First-principles data

PET-OMat-S (machine-learned potential) predicts that LiCr2O4 (Fd-3m) has a volume of 10 Å3/atom.